- hydroxylated α-cristobalite SiO2(101) (single silanols, 4.9 OH/nm²), band of the Ru-C stretch of CH bonded to two C and Ru (one mode per cell) at the reacting site before the step O-Ru(C5H5)* + H2O + H2O → O-Ru(OH)* + CpH + H2O (earlier: RuCp2 binds at O-H and loses Cp as CpH), 1.6 nm² cell: r2SCAN+rVV10 bond length averaged over the stretching bonds 2.085 Å, bond-parallel Cartesian force constant k_∥ between the two bonded atoms 9.7 eV/Å²
- La2O3(0001) (hexagonal, hydroxylated, 10.0 OH/nm²), band of the Hf-O stretch of O bonded to Hf and three La (mixed with the La-O stretch of O bonded to Hf and three La; one mode per cell) at the reacting site after the step O-H* + HfCl4 → O-HfCl3* + HCl, 1.2 nm² cell: rev-vdW-DF2 (remark: one of several forms of this termination; the product may have lower forms) bond length averaged over the stretching bonds 1.964 Å
- hydroxyl-terminated α-Al2O3(0001) (15.3 μ-OH/nm²), band of the Mo-F stretch of F bonded to Mo (mixed with the Al-O stretch of OH bonded to two Al; the lower in wavenumber of 2 such; one mode per cell) at the reacting site before the step O-H* + O-MoF5* → (O)2MoF4* + HF (earlier: MoF6 binds at O-H and loses F as HF), 1.4 nm² cell: r2SCAN+rVV10 bond length averaged over the stretching bonds 1.892 Å, bond-parallel Cartesian force constant k_∥ between the two bonded atoms 17.8 eV/Å²
- amorphous InGaZnO4 with 6.9 OH per nm², band of the antisymmetric N-C stretch of CH3 bonded to N (mixed with the rock of CH3 bonded to N; one mode per cell) at the reacting site before the step O-H* + O-SiMe2(NMe2)* → (O)2SiMe2* + HNMe2 (earlier: SiMe2(NMe2)2 binds at O-H and loses NMe2 as HNMe2), 1.2 nm² cell: r2SCAN+rVV10 (remark: one small patch, and a learned potential made the glass) bond length averaged over the stretching bonds 1.465 Å, bond-parallel Cartesian force constant k_∥ between the two bonded atoms 19.0 eV/Å², contrib. of named motion to band 62 %
- OH-terminated Si(111) (one OH per surface Si atom), band of the O-H stretch of weakly hydrogen-bonded OH bonded to Si (one mode per cell) at the reacting site after the step O-H* + HfCl4 → O-HfCl3* + HCl, 1.2 nm² cell: rev-vdW-DF2 (remark: an idealized termination; the product may have lower forms) bond length averaged over the stretching bonds 0.983 Å
- Mo(110) with no preadsorbed species, band of the C-H stretch of CH3 bonded to three Mo (one mode per cell) at the reacting site after the step OMe* → O* + CH3* (earlier: OMe is adsorbed alone), 1.1 nm² cell: rev-vdW-DF2 (remark: the product may have lower forms) bond length averaged over the stretching bonds 1.106 Å
- Ru(0001) with no preadsorbed species, band of the C-H stretch of CH3 bonded to N (the highest in wavenumber of 3 such; 2 modes per cell) at the reacting site after the step SiMe3* → SiMe2* + Me* (earlier: SiMe3(NMe2) dissociates at its bond to NMe2), 1.0 nm² cell: r2SCAN+rVV10 (remark: the product may have lower forms) bond length averaged over the stretching bonds 1.100 Å, bond-parallel Cartesian force constant k_∥ between the two bonded atoms 27.9 eV/Å²
- AlN(10-10) fully covered with Al–OH and N–H groups (one adsorbate per top-layer Al or N), band of the Al-O stretch of OH bonded to Al and Hf (one mode per cell) at the reacting site after the step O-H* + HfCl4 → O-HfCl3* + HCl, 0.9 nm² cell: HSE06-D3(BJ) (remark: the product may have lower forms) bond length averaged over the stretching bonds 1.771 Å
- bare TiN(100), band of the Ti-O stretch of O bonded to Mo and Ti (mixed with the Mo-O stretch of O bonded to Mo and Ti; the higher in wavenumber of 2 such; one mode per cell) at the reacting site after the step MoO2Cl2 → MoO2Cl* + Cl*, 1.2 nm² cell: r2SCAN+rVV10 (remark: the product may have lower forms) bond length averaged over the stretching bonds 1.920 Å, bond-parallel Cartesian force constant k_∥ between the two bonded atoms 7.6 eV/Å², contrib. of named motion to band 67 %
- GaN(10-10) (bare), band of the antisymmetric Ga-N stretch of N bonded to three Ga and Hf (mixed with the motion of the slab's own bonds; Ga-N stretch of N bonded to three Ga and Hf; the 2nd highest in wavenumber of 3 such; 2 modes per cell) at the reacting site after the step HfCl4 → HfCl3* + Cl*, 1.0 nm² cell: PBEsol (remark: the product may have lower forms) bond length averaged over the stretching bonds 1.971 Å
- aminated monoclinic HfO2(001) with 3.8 bridging NH2 and 3.8 bridging OH per nm², band of the antisymmetric N-H stretch of NH2 bonded to two Hf (2 modes per cell) at the reacting site before the step N-H* + MoO2Cl2 → N-MoO2Cl* + HCl, 1.1 nm² cell: r2SCAN+rVV10 bond length averaged over the stretching bonds 1.014 Å, bond-parallel Cartesian force constant k_∥ between the two bonded atoms 40.9 eV/Å²
- OH/H-terminated Ge(100)-(2×1) (one of each per dimer, all OH on the same side of the dimer row), band of the O-H stretch of OH bonded to Ge (one mode per cell) at the reacting site after the step O-H* + HfCl4 → O-HfCl3* + HCl, 1.3 nm² cell: PBEsol (remark: the product may have lower forms) bond length averaged over the stretching bonds 0.975 Å
- bare Rh(111), band of the symmetric Rh-N stretch of N bonded to two C and two Rh (mixed with the motion of the slab's own bonds; one mode per cell) at the reacting site after the step SiMe3(NMe2) → SiMe3* + NMe2*, 1.0 nm² cell: rev-vdW-DF2 (remark: the product may have lower forms) bond length averaged over the stretching bonds 2.099 Å
- Al(111) with no preadsorbed species, band of the Mo-C stretch of C bonded to Mo and O (one mode per cell) at the reacting site after the step Mo(CO)6 → Mo(CO)5* + CO*, 1.1 nm² cell: r2SCAN+rVV10 (remark: the product may have lower forms) bond length averaged over the stretching bonds 2.029 Å, bond-parallel Cartesian force constant k_∥ between the two bonded atoms 7.0 eV/Å²
- bare Cu(111), band of the antisymmetric Mo-Cl stretch of Cl bonded to Cu and Mo (one mode per cell) at the reacting site after the step MoO2Cl2 → MoOCl2* + O*, 0.9 nm² cell: r2SCAN+rVV10 (remark: the product may have lower forms) bond length averaged over the stretching bonds 2.316 Å, bond-parallel Cartesian force constant k_∥ between the two bonded atoms 10.3 eV/Å²
- β-Si3N4(0001) with NH2 and NH coverages of 6.0 and 6.0 nm⁻², band of the N-C stretch of CH2 bonded to C and N (mixed with the N-C stretch of CH3 bonded to N; the higher in wavenumber of 2 such; 3 modes per cell) at the reacting site after the step N-H* + Hf(NEtMe)4 → N-Hf(NEtMe)3* + HNEtMe, 1.5 nm² cell: rev-vdW-DF2 (remark: the product may have lower forms) bond length averaged over the stretching bonds 1.458 Å